First-principles data

Crystal, Space group, System, Method, Remark, Result
Nb2Rh3Ni3, Pmmm, "neutral antisite Ni on the Rh sublattice (Ni_Rh) (site 1 of 3), 32-atom cell", PBEsol, -, density of states N(E) averaged over approximately EF ± 0.4 eV 0.562 states/eV per atom
Y3AgCu2, P4/mmm, "(110) surface, 7.4 Å film", PBEsol, -, density of states N(E) averaged over approximately EF ± 0.2 eV 0.909 states/eV per atom
V3Mo5N8, P2/m, "neutral N vacancy defect (Va_N) (site 3 of 4), 32-atom cell, from the pure elements", HSE06, doubtful: it includes the strain energy of another functional's geometry, E_form 2.53 eV
Pb3ZnSTe3, Amm2, -, PBEsol, -, calculated electronic band gap 0.55 eV